PBEsol+SOC predicts that Cu₅NiPt₂ in I4/mmm (remark: doubtful: it includes the strain energy of another functional's geometry) has a formation energy referenced to the Pm3̄m phases of PtNi₃ and PtCu₃ of 21.04 meV/atom.